r²SCAN predicts that the zirconium telluride Zr5Te [C2/m, #12] has a 46 component of the elastic stiffness tensor in Voigt notation of -0.4 GPa. r²SCAN+rVV10 predicts that C4H10AuO2PSe2 [Iba2, #45] has a 11 component of the elastic stiffness tensor in Voigt notation of 28.4 GPa, a 12 component of the elastic stiffness tensor in Voigt notation of 8.1 GPa, a 13 component of the elastic stiffness tensor in Voigt notation of 7.8 GPa, a 22 component of the elastic stiffness tensor in Voigt notation of 16.8 GPa, a 23 component of the elastic stiffness tensor in Voigt notation of 9.4 GPa and a 33 component of the elastic stiffness tensor in Voigt notation of 22.1 GPa. r²SCAN predicts that the Zr-Pd-Zn-In compound Zr3Pd3ZnIn2 [Amm2, #38] has a 44 component of the elastic stiffness tensor in Voigt notation of 62.9 GPa, a 55 component of the elastic stiffness tensor in Voigt notation of 69.8 GPa and a 66 component of the elastic stiffness tensor in Voigt notation of 65.3 GPa. r²SCAN gives Pd4Si [Cmmm] a 44 component of the elastic stiffness tensor in Voigt notation of 45.3 GPa, a 55 component of the elastic stiffness tensor in Voigt notation of 96.1 GPa and a 66 component of the elastic stiffness tensor in Voigt notation of 49.5 GPa. r²SCAN+U predicts that MgMnP2O7 [P-1, #2] has a 45 component of the elastic stiffness tensor in Voigt notation of -8.4 GPa, a 46 component of the elastic stiffness tensor in Voigt notation of -7.5 GPa and a 56 component of the elastic stiffness tensor in Voigt notation of -0.9 GPa. r²SCAN gives the La-Ni-Cu-Zn compound LaNiCu2Zn [Imm2, #44] a 44 component of the elastic stiffness tensor in Voigt notation of 36.9 GPa, a 55 component of the elastic stiffness tensor in Voigt notation of 35.8 GPa and a 66 component of the elastic stiffness tensor in Voigt notation of 11.0 GPa. r²SCAN gives MnPt5Zn6 [Cmmm] a 44 component of the elastic stiffness tensor in Voigt notation of 78.5 GPa, a 55 component of the elastic stiffness tensor in Voigt notation of 86.7 GPa and a 66 component of the elastic stiffness tensor in Voigt notation of 98.3 GPa. r²SCAN gives the La-Fe-Al compound LaFeAl9 [P6_3/mmc, #194] a 11 component of the elastic stiffness tensor in Voigt notation of 106 GPa, a 12 component of the elastic stiffness tensor in Voigt notation of 82.0 GPa, a 13 component of the elastic stiffness tensor in Voigt notation of 65.9 GPa, a 33 component of the elastic stiffness tensor in Voigt notation of 186 GPa and a 44 component of the elastic stiffness tensor in Voigt notation of 60.4 GPa.